When Na$_2$SiTe$_4$ in P-1, No. 2 is calculated with r²SCAN+rVV10, the volume per atom is 34.3 Å³ per atom.
When YMgCd2 in Fm-3m is calculated with r²SCAN, the resistivity ρ at 300 K is 11.0 micro-ohm cm.
We ran r²SCAN on CsSnAs in Pmn2$_1$, No. 31 and found that its theoretical minimum direct band gap is 0.62 eV.
When ThPa4Co5Sn5 in I-4 is calculated with r²SCAN, the ρ is 10.47 g cm⁻³, the energy relative to the most stable decomposition products is 7 meV atom⁻¹, the cohesive energy of the solid is 5.15 eV/atom and the density of states at the Fermi level is 0.65 per eV per atom.
Experiment gives BiAsO4 (rooseveltite, monazite type, P21/c) a density of 6.86 g/cm³. When BiAsO4 in P21/m is calculated with r²SCAN+D4, the ρ is 6.62 g cm⁻³ and the energy relative to the most stable decomposition products is 22 meV atom⁻¹.
When Ca2Mg2Hg in I4/mmm is calculated with a learned potential, which relaxed it where DFT didn't, the MLIP equilibrium volume V$_0$ is 27.32 Å³ per atom, the formation energy (MLIP relaxation, no DFT) is -0.274 eV/atom and the ML-predicted energy above hull at the ML-relaxed geometry is 48 meV atom⁻¹.
When ScSI in Pmmn is calculated with r²SCAN+D4, the volume per atom is 30.0 Å³ per atom.
We ran r²SCAN, fully quasi-harmonic on Ru$_2$TiSi in Fm-3m, No. 225 and found that its mean linear thermal expansion coefficient at 300 K within the full quasi-harmonic approximation (r2SCAN) is 6.7 ppm/K.
When Li$_2$Si$_3$B$_2$O$_{10}$ in I-42d, No. 122 is calculated with r²SCAN, the volume per atom is 10.0 Å³ per atom.
We ran r²SCAN on Ca$_3$Al$_2$Ge$_2$ in Immm, No. 71 and found that its volume per atom is 24.8 Å³ per atom.
As measured, HfS2 (CdI2 type, P-3m1) has a static permittivity of 23.1 (in the basal plane, 298 K, infrared reflectance). When HfS2 in P42/mnm is calculated with r²SCAN+rVV10, the ε(0) is 45.1.
When Rb3TbCl6 in #146 is calculated with r²SCAN, the electronic contribution to the dielectric constant is 2.34, the lowest zone-centre optical mode frequency is 44 cm⁻¹, the highest Γ-point phonon frequency including LO–TO splitting is 267 cm⁻¹ and the mean polar phonon frequency is 79 cm⁻¹.